DFT results

We ran HSE06 ΔSCF on r²SCAN+rVV10 geometries on a surface Hf atom (bonded to 6 O, and to O of the adsorbate; 1.9 Å below the adsorbate-free surface's top heavy atom) beside the adsorbed product of the step O-W(NtBu)2(NMe2)* + H2O → O-W(NtBu)2(OH)* + HNMe2 (earlier: W(NtBu)2(NMe2)2 binds at O-H and loses NMe2 as HNMe2) on hydroxylated monoclinic HfO2(-111), with 2.3 terminal OH and 2.3 bridging OH per nm² (coverage 0.76 per nm²) (remark: its lab check passed, but had no case like this; the product may have lower forms; less sure for a transition metal in a compound) and found that its XPS chemical shift of Hf 4f7/2 from the substrate component is -0.04 eV.